First-principles data

SnInAg6 in P4/mmm, #123 | DFT (PBEsol) (remark: doubtful) | DOS within ~0.2 eV of EF: 0.325 states/eV per atom
Cd3SeTe2 in C222, #21, -3% (100) biaxial strain | MACE-MPA-0 (machine-learned potential) | strain-induced change in total energy: 11.65 meV per atom | mean in-plane stress (negative in compression): -2.011 GPa
CsMgBi in P4/nmm | DFT (PBEsol) | average volume per atom: 37.4 Å3/atom
L12 Fe3Ge | DFT (PBEsol) (remark: doubtful) | spin polarization near the Fermi level: -64.57 %